First-principles data

Within hybrid DFT (HSE06), a germanium substitutional on aluminum (GeAl) in tetragonal InGaAl₂P₄ (I4̄2m) (1 in every 16 substituted) is found to have an energy of substitution of 2.6 eV.

Within hybrid DFT (HSE06), a lithium substitutional on platinum (LiPt) in trigonal Pt₂Al₃ (P3̄m1) (1 in every 12 substituted) (remark: doubtful: it includes the strain energy of another functional's geometry) is found to have an energy of substitution of 2.6 eV.

A sodium substitutional on tin (NaSn) in orthorhombic Ca₂SnO₄ (Pbam) (1 in every 4 substituted) was studied in PET-OMat-S+D3(BJ) (machine-learned potential), where its energy of substitution equals 6.5 eV.

Within hybrid DFT (HSE06), a tungsten substitutional on vanadium (W_V) (9-fold site) in orthorhombic MgV₄O₁₀ (Amm2) (1 in every 12 substituted) is found to have an energy of substitution of 1.7 eV.

Within DFT (r2SCAN), a copper substitutional on cadmium (CuCd) (site 3 of 4) in trigonal Cd₄Zn₂Se₃Te₃ (P3m1) (1 in every 12 substituted) is found to have an energy of substitution of 1.1 eV.

A molybdenum substitutional on niobium (MoNb) (next to 8 Nb) in cubic Nb₃Ru (Fm3̄m) (1 in every 24 substituted) was studied in DFT (PBEsol), where its energy of substitution equals -0.1 eV.

Within DFT (LDA), a tin substitutional on indium (SnIn) in monoclinic Y₄InS₂ (P2₁/m) (1 in every 4 substituted) (remark: doubtful: it includes the strain energy of another functional's geometry) is found to have an energy of substitution of -0.6 eV.

An yttrium substitutional on hafnium (YHf) in tetragonal Hf₄AlP (P4/mcc) (1 in every 16 substituted) was studied in DFT (r2SCAN), where its energy of substitution equals 0.8 eV.

Within r2SCAN+D3(BJ), Te substituting for Ga in wurtzite GaAs (P63mc) (1 in 18) (remark: doubtful: it includes the strain energy of another functional's geometry) is found to have an energy of substitution of 3.5 eV.

A tungsten substitutional on sodium (WNa) (6-fold site) in hexagonal Na₂AuSn₃ (P6₃/mmc) (1 in every 8 substituted) was studied in DFT (r2SCAN), where its energy of substitution equals 4.7 eV.

Within r2SCAN+D3(BJ), a germanium substitutional on oxygen (Ge_O) (site 5 of 5) in beta-V₂O₅ (P2₁/m) (1 in every 20 substituted) is found to have an energy of substitution of 3.3 eV.

Within DFT (PBEsol), a hafnium substitutional on molybdenum (HfMo) (site 1 of 2) in β-MgMoO₄ (1 in every 4 substituted) (remark: doubtful) is found to have an energy of substitution of 1.4 eV.